Computed values

crystal & case & method & remark & result \\
\hline
AlN(0001), with NH2 on three in four of the top Al atoms and NH3 on the rest & reaction N-H* + Hf(OiPr)4 → N-Hf(OiPr)3* + iPrOH (Hf(OiPr)4 = tetraisopropoxohafnium), 1.00 nm² cell & HSE06-D3(BJ)//r2SCAN+rVV10 & r2SCAN+rVV10 missed its lab check on barriers; a lower path may exist; crowded by its periodic images; the polar slab has an unscreened field & activation barrier (from the adsorbed state) 0.95 eV; transition-state energy (relative to the separated reactants) -0.48 eV \\
bare Pnma-NiSi(010) (b < a, c) & reaction HfCl4 → HfCl3* + Cl* (with further changes of bonds), surface cell area 1.13 nm² & r2SCAN+rVV10 & this method missed its lab check on barriers; includes a rearrangement of the surface; the slab has a lower form & activation barrier (from the adsorbed state) 0.49 eV \\
Si(001)-2x1:H & reaction SiH4(g) + H* → SiH3* + H2(g) (exchange with a surface group; the molecule's Si atom gives one of its own H atoms to the leaving group, and takes the surface's) at a surface Si atom, 2.36 nm² supercell & RPBE//r2SCAN+rVV10 & not checked against measurements & activation barrier (from the adsorbed state) 2.20 eV; transition-state energy (relative to the separated reactants) 2.38 eV; reverse barrier (from the adsorbed products) 2.30 eV; overall barrier (largest rise from any state to a later one, desorption included) 2.38 eV \\
non-crystalline Ta₂O₅ with 4.7 surface OH groups per square nanometer & reaction C5H13O3Si* + H2 → C5H14O3Si + H* at a full inhibitor layer of trimethoxy(propyl)silane (bound by Si(nPr)(OMe)3 + H* → SiC5H13O2* + CH4O; 1.6 per nm²), surface cell area 1.27 nm² & r2SCAN+rVV10 & this method missed its lab check on layers' densities and losses; one patch of a glass that a learned potential made; the slab has a lower form & activation barrier (from the adsorbed state) 1.85 eV; transition-state energy (relative to the separated reactants) 1.80 eV; reaction energy (from the separated reactants to the adsorbed products) 1.71 eV; reaction energy (from the separated reactants to the separated products) 3.02 eV; desorption energy of the gaseous product 1.31 eV \\
non-crystalline TiO₂ with 4.1 surface OH groups per square nanometer & reaction Mo(MeCp)(CO)2(NO) → Mo(CO)2(NO)* + MeCp* (Mo(MeCp)(CO)2(NO) = dicarbonyl(methylcyclopentadienyl)(nitrosyl)molybdenum), surface cell area 1.46 nm² & r2SCAN+rVV10 & this method missed its lab check on barriers; a lower path may exist; one patch of a glass that a learned potential made; the saddle may be that of another motion & activation barrier (from the adsorbed state) 1.86 eV; transition-state energy (relative to the separated reactants) 0.85 eV \\
otherwise H-covered Si(111) & reaction Br* + H* → HBr(g) (recombinative desorption) at two neighbouring top atoms (Ge-Br and Ge-H), 1.15 nm² cell & r2SCAN+rVV10 & this method missed its lab check on barriers & activation barrier 2.40 eV; reverse barrier (from the adsorbed products) 0.02 eV; overall barrier (largest rise from any state to a later one, desorption included) 2.67 eV \\
non-crystalline Al₂O₃ with 7.2 surface OH groups per square nanometer & reaction O-H* + SiH3(nBu) → O-SiH2(nBu)* + H2 (SiH3(nBu) = butylsilane), surface cell area 1.11 nm² & r2SCAN+rVV10 & this method missed its lab check on barriers; a higher saddle may lie on the way; includes a surface proton's move; one patch of a glass that a learned potential made; the slab has a lower form & activation barrier (from the adsorbed state) 0.80 eV \\
(0001) surface of 4H-SiC with H adsorbed on the remaining sites & reaction CH3* + H* → CH2* + H2(g) (elimination from an adsorbed fragment; the group's H leaves with the other site's H, and its C atom bonds to that site) at two neighbouring top atoms (Si-CH3 and Si-H), cell area 0.98 nm² & rev-vdW-DF2//r2SCAN+rVV10 & not checked against measurements & activation barrier 3.63 eV; reverse barrier (from the adsorbed products) 1.22 eV \\
α-quartz SiO2(0001) with 9.7 geminal silanols per nm² & etch step (*O)Si(OH)3 + H2O(g) → *OH + Si(OH)4(g) (H2O breaking the last Si-O back bond, with a neighbouring group of the surface as the proton's relay; once the site has reacted with 1 H2O), 1.44 nm² cell & HSE06-D3(BJ)//r2SCAN+rVV10 with a ωB97M-V cluster correction & r2SCAN+rVV10 missed its lab check on barriers; a higher saddle may lie on the way & activation barrier (from the adsorbed state) 1.87 eV; transition-state energy (relative to the separated reactants) 1.27 eV; reverse barrier (from the adsorbed products) 1.46 eV \\
pristine W(110) & reaction Ta(NtBu)(NMe2)3 → C10H26N4Ta* + H* (by C-H scission; Ta(NtBu)(NMe2)3 = (tert-butylimido)tris(dimethylamido)tantalum), surface cell area 1.13 nm² & optB88-vdW//r2SCAN+rVV10 & r2SCAN+rVV10 missed its lab check on barriers & activation barrier (from the adsorbed state) 0.74 eV; transition-state energy (relative to the separated reactants) -3.26 eV \\
hydroxylated monoclinic ZrO₂(1̄11) facet bearing 4.5 bridging OH groups per square nanometer & reaction O-H* + Hf(MeCp)2Me2 → O-Hf(MeCp)2Me* + CH4 (Hf(MeCp)2Me2 = dimethylbis(methylcyclopentadienyl)hafnium), surface cell area 1.33 nm² & optB88-vdW//r2SCAN+rVV10 & r2SCAN+rVV10 missed its lab check on barriers; a lower path may exist & activation barrier (from the adsorbed state) 0.50 eV; transition-state energy (relative to the separated reactants) -0.70 eV \\
Ge(111):Cl & reaction PH3(g) + Cl* → PH2* + HCl(g) (exchange with a surface group; the two bonds swap partners) at a surface Ge atom, 1.25 nm² supercell & HSE06-D3(BJ)//r2SCAN+rVV10 & not checked against measurements; a higher saddle may lie on the way; the saddle covers only a later part of the step & activation barrier (from the adsorbed state) 1.31 eV; transition-state energy (relative to the separated reactants) 1.15 eV; reverse barrier (from the adsorbed products) 1.35 eV; overall barrier (largest rise from any state to a later one, desorption included) 1.31 eV \\